Within HSEsol, tetragonal Co2 Fe2 Ni1 Pt1 (P4/mmm) is found to have a lowest zone-center optical phonon frequency (negative if imaginary) of 111.8 cm⁻¹.

Within HSE06, tetragonal Cs1 F2 (I4/mmm) (sheared by +3.6% between the [110] and [001] axes) is found to have a lowest zone-center optical phonon frequency (negative if imaginary) of 105.1 cm⁻¹.

orthorhombic Pb2 Y1 (Cmcm) was studied in PET-MAD-S 1.6 (machine-learned potential), where its lowest zone-center optical phonon frequency (negative if imaginary) equals 29.55 cm⁻¹.

trigonal Cd6 S1 Se4 Te1 (P3m1) was studied in PET-MAD-S 1.6 (machine-learned potential), where its lowest zone-center optical phonon frequency (negative if imaginary) equals 21.59 cm⁻¹, its lattice thermal conductivity at 300 K, averaged over x, y and z equals 3.674 W/mK, its basal-plane (⊥ c) lattice thermal conductivity at T = 300 K equals 3.648 W/mK, its lattice thermal conductivity parallel to c (300 K) equals 3.726 W/mK and its lattice thermal conductivity (κ_xx + κ_yy + κ_zz)/3 at 300 K with one isotope per element equals 3.732 W/mK.

tetragonal B2 Fe1 Ir1 Sr1 (I-4m2) was studied in PBEsol, where its lowest zone-center optical phonon frequency (negative if imaginary) equals 98.73 cm⁻¹.

Within r2SCAN, rhombohedral ordered Sn0.875Si0.125 (R3m) is found to have a lowest zone-center optical phonon frequency (negative if imaginary) of 31.50 cm⁻¹.

Within PET-OMAD-S (machine-learned potential), rhombohedral In7 N3 Sb4 (R3) is found to have a lowest zone-center optical phonon frequency (negative if imaginary) of 38.48 cm⁻¹.

triclinic Be2 O3 S3 Sc1 W1 (P1) was studied in PBEsol, where its lowest zone-center optical phonon frequency (negative if imaginary) equals 92.26 cm⁻¹.

Within HSE06, tetragonal Cd1 In2 N4 Si1 (I-42m) (at 5 gigapascals) is found to have a lowest zone-center optical phonon frequency (negative if imaginary) of 126.3 cm⁻¹.

tetragonal Ca1 Cu2 Ti1 (P4/mmm) was studied in PBEsol, where its lowest zone-center optical phonon frequency (negative if imaginary) equals 122.2 cm⁻¹.

Within PBEsol, monoclinic La3 Lu1 P3 Sb3 Y2 (Cm) is found to have a lowest zone-center optical phonon frequency (negative if imaginary) of 75.96 cm⁻¹.

Within r2SCAN, orthorhombic In1 La2 Te1 (Cmcm) is found to have a lowest zone-center optical phonon frequency (negative if imaginary) of 35.92 cm⁻¹.

NiAs-type aluminium arsenide (ε_[0001] = -1%, uniaxial) was studied in HSE06, where its lowest zone-center optical phonon frequency (negative if imaginary) equals 169.2 cm⁻¹.

Within HSE06, tetragonal Ag2 Cu2 Te4 Ti1 (I-42m) (+1.5% (001) biaxial strain, out-of-plane dimension fixed) is found to have a lowest zone-center optical phonon frequency (negative if imaginary) of 42.19 cm⁻¹.

tetragonal Al1 Zn3 (I4/mmm) was studied in LDA, where its lowest zone-center optical phonon frequency (negative if imaginary) equals 113.4 cm⁻¹.

Within SOGGA, InGa3P2Sb2 (R3m) (+1.5% shear strain between [11-20] and [1-100]) is found to have a lowest zone-center optical phonon frequency (negative if imaginary) of 24.75 cm⁻¹.

Within r2SCAN, orthorhombic Cd1 Se2 Te6 Zn7 (Pmm2) (under biaxial strain of +1.6% in the (010) plane) is found to have a lowest zone-center optical phonon frequency (negative if imaginary) of 32.97 cm⁻¹, a mean high-frequency relative permittivity of 7.602 and a static refractive index n(0) averaged over directions of 2.757.

Within MACE-MPA-0 (machine-learned potential), monoclinic Hf1 O6 Sn1 Sr2 (C2/m) is found to have a lowest zone-center optical phonon frequency (negative if imaginary) of 74.21 cm⁻¹.

monoclinic Bi1 I3 Mn3 (Pm) was studied in PET-OMat-S (machine-learned potential) (remark: not the ground state), where its lowest zone-center optical phonon frequency (negative if imaginary) equals 21.03 cm⁻¹.

Ba2TlTaO6 (Fm-3m) was studied in SevenNet-l3i5 (machine-learned potential), where its lowest zone-center optical phonon frequency (negative if imaginary) equals -88.23 cm⁻¹.

Within HSE06, LiScNiSi (F-43m) is found to have a lowest zone-center optical phonon frequency (negative if imaginary) of 212.9 cm⁻¹.

Within HSE12s, monoclinic ordered GaP0.5Sb0.5 (C2/m) is found to have a lowest zone-center optical phonon frequency (negative if imaginary) of 57.26 cm⁻¹.

tetragonal Bi2 Li2 Mg1 Zn1 (P-4m2) (lattice parameters set to Li2MgZnSb2 values) was studied in HSE06, where its lowest zone-center optical phonon frequency (negative if imaginary) equals 41.79 cm⁻¹.

Within MACE-MPA-0 (machine-learned potential), trigonal Cr2 Mo1 N4 V1 (P3m1) (under biaxial strain of +0.8% in the (0001) plane) is found to have a lowest zone-center optical phonon frequency (negative if imaginary) of 120.5 cm⁻¹.